compound; symmetry; system; functional; band gap of the r2SCAN run from which G0W0 starts [eV]
CrSBr; Pmmn; start: r²SCAN; DFT (r²SCAN); 1.01